Computed values

Co3Au3PdZn [P4mm], on the lattice of Co3Pt3PdZn / PBEsol / net moment: 0.66 μB per atom
monoclinic Cd3MgS3Se [Pm] / PBE / volume: 26.3 Å³ per atom
CuCrO2 [C2/m], -1% biaxial strain in the (001) plane / PBEsol / lattice constant a: 4.881 Å / lattice constant b: 2.929 Å / lattice constant c: 5.991 Å / density: 5.918 g/cm³ / mean distance to the nearest neighbour: 1.873 Å / shortest distance from Cr to its first shell of neighbours: 1.966 Å
orthorhombic Cu3Rh [Cmmm], +1.5% (001) biaxial strain / PBE / density of states within about 0.2 eV of the Fermi level: 0.766 states/eV per atom / mean Fermi velocity: 3.694 10⁵ m/s / energy relative to the unstrained cell: 3.528 meV/atom
cubic HfO6Pb2Ru [Fm-3m], +0.75% [110] uniaxial strain / MACE-MPA-0 (machine-learned potential) / volume: 13.6 Å³ per atom
rhombohedral CdHgS2 [R3m], +0.5% [11-20] uniaxial strain / PBE / lowest optical phonon at the zone centre (negative if imaginary): 31.49 cm⁻¹
orthorhombic Ag3AuCu2Sn2 [Amm2], pressure: 5 GPa / PBEsol / longest distance from Ag to its first shell of neighbours: 2.960 Å / change in volume: -4.022 %
orthorhombic Pb3S2Te [Cmcm] / PET-OMat-S (machine-learned potential) / energy of formation: -0.46 eV per atom
trigonal Se, ε = -2.25% along [11-20], all other strain components zero / r2SCAN+rVV10 (remark: doubtful) / hole mass (harmonic mean over directions): 0.339 m_e [expt.: unstrained Se (trigonal, P3121): hole mass = 1.4 m_e (density-of-states)]
trigonal GaN2Y [P3m1] / PET-OMAD-S (machine-learned potential) / lowest optical phonon at the zone centre (negative if imaginary): 117.3 cm⁻¹
Ba2ScBiO6 [P4/mmm] / SevenNet-l3i5 (machine-learned potential) / lowest optical phonon at the zone centre (negative if imaginary): 71.67 cm⁻¹
trigonal S3SeZr2 [P3m1] / PBE+D3(BJ) / bulk modulus: 39 GPa
rhombohedral Cd5S3Se2 [R3m] / r2SCAN+rVV10 / mean electron mass: 0.12 electron masses
monoclinic Mn2STe [Pm], ε = +1.5% along [100], all other strain components zero / r2SCAN+rVV10 / mean electron mass: 1.42 electron masses
GaTa [Cmmm], +3% uniaxial strain along [010], other dimensions held / PBE (remark: without LO-TO splitting) / top optical phonon: 224 cm⁻¹
tetragonal C2Co3Fe3Mg2 [P-4m2] / r2SCAN / energy of formation: 0.08 eV per atom